Calculated properties

LDA predicts that monoclinic GaB2N2As (space group Cm, No. 8) (biaxial ε∥ = -1.2%, (001) plane) has a volume per atom of 9.7 Å^3/atom.